Simulation summary

Calculations on Al at the Ge position in filled skutterudite BaPt$_{4}$Ge$_{12}$ (dopant: Al, 4.17%) with PBEsol (remark: doubtful: this method may have relaxed the cell to another structure than the given one) yield a density of states within about 0.4 eV of the Fermi level of 0.477 states/eV per atom.

Calculations on Cu$_{3}$AgCd$_{2}$Ge$_{2}$Se$_{4}$Te$_{4}$ (P1, no. 1) with r2SCAN (remark: doubtful: the gap is so narrow that the bands may be crossed or inverted) yield a computed band gap of 0.14 eV.

With HSEsol, we obtain for a sheet of AlAsSiS (P3m1, no. 156) (1L nanosheet) a mean electron mass of 0.62 m_e.

Calculations on Sc4InC2S (P-6m2) with PET-OMat-S (machine-learned potential) yield a volume of 17.2 Å³/atom.

With r²SCAN-L, we obtain for the (010) face of Mg$_{2}$Zn$_{2}$S$_{3}$Te (Cm, no. 8) (film thickness 10.0 Å) an electron affinity of 3.18 eV.

Calculations on a neutral In-on-Al antisite (site 2 of 4) in In2Al2N3P (Pm) (32-atom cell, from the pure elements) with LDA (remark: doubtful: it includes the strain energy of another functional's geometry) yield a defect formation energy of 2.68 eV.

With PET-OMAD-S (machine-learned potential), we obtain for the (010) surface of W2RuSe4 (P-1) (13.2 Å film) a surface energy of 0.34 J/m2.

Calculations on a neutral S vacancy defect (site 2 of 8) in VW$_{2}$TaS$_{8}$ (vanadium tungsten tantalum sulfide) (P3m1, no. 156) (calculated in a cell of 36 atoms) with rVV10 (remark: doubtful) yield a net spin moment of the cell of 1.402 μB.

Calculations on MgCrO$_{3}$ (magnesium chromium oxide) (R$\bar{3}$, no. 148) with HSE06 (remark: doubtful) yield a computed band gap of 0.23 eV.

With HSE06, we obtain for the (010) surface of Li2ZrO3 (Cmmm) (19.0 Å film) a surface energy of 0.58 J/m2.

With PBEsol, we obtain for Mn2Fe2Co (R-3m) an elastic constant C33 of 623.3 GPa, an elastic constant C44 of 139.3 GPa, a Poisson's ratio (Hill average) of 0.268, a longitudinal speed of sound in a polycrystal of 7.588 km/s, a transverse speed of sound in a polycrystal of 4.272 km/s and an elastic Debye temperature of 655.3 K.

With r2SCAN, we obtain for the (110) surface of NbPd2 (I4/mmm) (9.4 Å film) a work function of 4.70 eV.

Calculations on the (101) face of ordered Zr$_{0.2}$Ti$_{0.8}$ (I4/m, no. 87) (film thickness 10.5 Å) with HSE06 yield a work function of 3.55 eV.

With r2SCAN, we obtain for a neutral P-on-Co antisite in LiCoPO4 (C2/c) (42-atom cell) a net spin moment of the cell of 14 μB and a largest spin moment on one atom of 2.574 μB.

Calculations on La2SeS3 (Imm2) with r²SCAN+D4 (remark: doubtful: it includes the strain energy of another functional's geometry) yield an energy of formation of -2.16 eV/atom.

With PET-OMat-S (machine-learned potential), we obtain for the (100) face of KGdPdO$_{3}$ (potassium gadolinium palladium oxide) (C2/m, no. 12) (film thickness 18.8 Å) a surface energy of 0.58 J/m2.